Simulation summary

Within DFT (r2SCAN), Ba3ZnHgP4 (space group Cm, No. 8) is found to have an average volume per atom of 26.9 Å³ per atom.

Within DFT-PBEsol, a sheet of Sb2Se3 is found to have a hole eff. mass (directional harmonic avg.) of 0.553 mₑ.

Within mBEEF, the (100) surface of NbPd2 (space group I4/mmm) (5.0 Å film) (remark: doubtful: it includes the strain energy of another functional's geometry) is found to have a specific surface energy of 2.10 J m-2.

Ti6Cu4In3Pb3 (space group Amm2, No. 38) was studied in PET-OMat-S (machine-learned potential), where its Γ-point frequency of the computational cell's topmost phonon branch equals 224.9 cm-1.